At the PBEsol level, the edge dislocation with a ⟨100⟩ Burgers vector in vanadium (V) in Im$\bar{3}$m (b = ⟨100⟩, line direction ⟨011⟩, slip plane (011), periodic dislocation dipole, core separation 19 Å) (remark: not checked against measurements) shows a minimum Voronoi atomic volume deviation from the bulk value in the core region of -10.5 % and a maximum Voronoi volumetric strain of an atom in the core, relative to bulk of 21.8 %. According to r2SCAN, the interstitial-type Frank partial dislocation in boron nitride (BN) in F$\bar{4}$3m (b = 1/3⟨111⟩, line direction ⟨110⟩, stacking fault on (111), lowest-energy core structure found, dislocation dipole array with core separation 12 Å) (remark: not checked against measurements) has a lowest Voronoi volume change per atom with respect to the bulk, B core of -12.8 % and a most positive relative deviation of an atom's Voronoi cell volume from its bulk value at the B core of 23.6 %.